VMoO5 (P4/n), at 600 K | r²SCAN+U+rVV10 | median group velocity of heat-carrying phonons along the direction of highest thermal conductivity 2.3 km s⁻¹ | median lifetime of phonons carrying heat along the best-conducting direction 4.6 ps
WSeS (P-3m1), at 300 K | r²SCAN+rVV10 | median speed of the phonons responsible for heat conduction along the hardest heat-flow direction 1.3 km s⁻¹ | median relaxation time τ of the heat carriers in the most thermally resistive direction 180 ps
CuSrO2 (Cmcm), at 300 K | r2SCAN | median speed of the phonons responsible for heat conduction along the hardest heat-flow direction 2.0 km s⁻¹ | median relaxation time τ of the heat carriers in the most thermally resistive direction 8.7 ps
monoclinic palladium diselenide, at 300 K | r2SCAN | median speed of the phonons responsible for heat conduction along the hardest heat-flow direction 1.2 km s⁻¹ | median relaxation time τ of the heat carriers in the most thermally resistive direction 23 ps
RhMnSrO6 (P312), at 300 K | r2SCAN | median group velocity of heat-carrying phonons along the direction of highest thermal conductivity 2.2 km s⁻¹ | median lifetime of phonons carrying heat along the best-conducting direction 6.2 ps
ULa3O6Cl3 (P63/m), at 600 K | r2SCAN | median group velocity of heat-carrying phonons along the direction of highest thermal conductivity 1.8 km s⁻¹ | median lifetime of phonons carrying heat along the best-conducting direction 1.7 ps
MgSnAs2O8 (C2/m), at 300 K | r2SCAN | median group velocity of heat-carrying phonons along the direction of highest thermal conductivity 2.3 km s⁻¹ | median lifetime of phonons carrying heat along the best-conducting direction 8.9 ps
MoYN3 (P21/m), at 300 K | r2SCAN | median group velocity of heat-carrying phonons along the direction of highest thermal conductivity 2.8 km s⁻¹ | median lifetime of phonons carrying heat along the best-conducting direction 13 ps
GdMoN3 (C2/c), at 300 K | r2SCAN | median group velocity of heat-carrying phonons along the direction of highest thermal conductivity 2.0 km s⁻¹ | median lifetime of phonons carrying heat along the best-conducting direction 14 ps
V2O3F (Amm2), at 600 K | r²SCAN+U | median speed of the phonons responsible for heat conduction along the hardest heat-flow direction 2.5 km s⁻¹ | median relaxation time τ of the heat carriers in the most thermally resistive direction 2.4 ps
strontium metatantalate (SrTa2O6) (C2/m), at 600 K | r2SCAN | median speed of the phonons responsible for heat conduction along the hardest heat-flow direction 1.7 km s⁻¹ | median relaxation time τ of the heat carriers in the most thermally resistive direction 6.5 ps
SrTiB2O6 (R-3), at 600 K | r2SCAN | median speed of the phonons responsible for heat conduction along the hardest heat-flow direction 2.2 km s⁻¹ | median relaxation time τ of the heat carriers in the most thermally resistive direction 3.5 ps
AlSr3P3 (Pnma), at 300 K | r²SCAN+rVV10 | median group velocity of heat-carrying phonons along the direction of highest thermal conductivity 1.6 km s⁻¹ | median lifetime of phonons carrying heat along the best-conducting direction 7.5 ps
calcium copper oxychloride (Ca2CuO2Cl2) (I4/mmm), at 300 K | r2SCAN | median group velocity of heat-carrying phonons along the direction of highest thermal conductivity 2.8 km s⁻¹ | median lifetime of phonons carrying heat along the best-conducting direction 1.8 ps
Gd2GeCl2 (P-3m1), at 600 K | r²SCAN+rVV10 | median speed of the phonons responsible for heat conduction along the hardest heat-flow direction 0.72 km s⁻¹ | median relaxation time τ of the heat carriers in the most thermally resistive direction 19 ps
IrPtSrO6 (P312), at 300 K | r2SCAN | median group velocity of heat-carrying phonons along the direction of highest thermal conductivity 1.9 km s⁻¹ | median lifetime of phonons carrying heat along the best-conducting direction 13 ps
magnesium orthosilicate (Mg2SiO4) (P-3m1), at 300 K | r2SCAN | median speed of the phonons responsible for heat conduction along the hardest heat-flow direction 2.5 km s⁻¹ | median relaxation time τ of the heat carriers in the most thermally resistive direction 3.5 ps
MnCoSeO6 (C2/c), at 300 K | r²SCAN+U | median group velocity of heat-carrying phonons along the direction of highest thermal conductivity 3.3 km s⁻¹ | median lifetime of phonons carrying heat along the best-conducting direction 9.6 ps
NdOCl (P4/nmm), at 300 K | r2SCAN | median speed of the phonons responsible for heat conduction along the hardest heat-flow direction 1.7 km s⁻¹ | median relaxation time τ of the heat carriers in the most thermally resistive direction 9.6 ps
Sn4TeS3 (Pm), at 300 K | r²SCAN+rVV10 | median group velocity of heat-carrying phonons along the direction of highest thermal conductivity 1.2 km s⁻¹ | median lifetime of phonons carrying heat along the best-conducting direction 5.7 ps
Ga2Al2GeO8 (C2/m), at 600 K | r2SCAN | median group velocity of heat-carrying phonons along the direction of highest thermal conductivity 3.2 km s⁻¹ | median lifetime of phonons carrying heat along the best-conducting direction 4.3 ps
tetragonal lanthanum iron arsenide oxide, at 300 K | r2SCAN | median group velocity of heat-carrying phonons along the direction of highest thermal conductivity 1.9 km s⁻¹ | median lifetime of phonons carrying heat along the best-conducting direction 16 ps
AlSe (P63mc), at 600 K | r²SCAN+rVV10 | median speed of the phonons responsible for heat conduction along the hardest heat-flow direction 1.4 km s⁻¹ | median relaxation time τ of the heat carriers in the most thermally resistive direction 32 ps
Y3ONTe2 (Pnma), at 300 K | r2SCAN | median group velocity of heat-carrying phonons along the direction of highest thermal conductivity 1.4 km s⁻¹ | median lifetime of phonons carrying heat along the best-conducting direction 7.8 ps
TiIn3Y3S8 (R-3m), at 300 K | r²SCAN+rVV10 | median group velocity of heat-carrying phonons along the direction of highest thermal conductivity 1.4 km s⁻¹ | median lifetime of phonons carrying heat along the best-conducting direction 1.3 ps
cupric phosphate (Cu3(PO4)2) (P-1), at 600 K | r2SCAN | median group velocity of heat-carrying phonons along the direction of highest thermal conductivity 2.4 km s⁻¹ | median lifetime of phonons carrying heat along the best-conducting direction 2.3 ps
MnYSr2S5 (Cmc21), at 300 K | r2SCAN | median speed of the phonons responsible for heat conduction along the hardest heat-flow direction 1.9 km s⁻¹ | median relaxation time τ of the heat carriers in the most thermally resistive direction 12 ps
dichromium trisulfide (Cr2S3) (P21/m), at 300 K | r2SCAN | median speed of the phonons responsible for heat conduction along the hardest heat-flow direction 2.1 km s⁻¹ | median relaxation time τ of the heat carriers in the most thermally resistive direction 29 ps
WYN3 (Ama2), at 600 K | r2SCAN | median speed of the phonons responsible for heat conduction along the hardest heat-flow direction 2.0 km s⁻¹ | median relaxation time τ of the heat carriers in the most thermally resistive direction 5.3 ps
MnPS4 (C2/m), at 600 K | r²SCAN+rVV10 | median speed of the phonons responsible for heat conduction along the hardest heat-flow direction 1.7 km s⁻¹ | median relaxation time τ of the heat carriers in the most thermally resistive direction 31 ps
PtSeS (P21/m), at 300 K | r²SCAN+rVV10 | median speed of the phonons responsible for heat conduction along the hardest heat-flow direction 0.64 km s⁻¹ | median relaxation time τ of the heat carriers in the most thermally resistive direction 48 ps
RbH3P2O6 (P-1), at 300 K | r2SCAN | median group velocity of heat-carrying phonons along the direction of highest thermal conductivity 1.3 km s⁻¹ | median lifetime of phonons carrying heat along the best-conducting direction 1.5 ps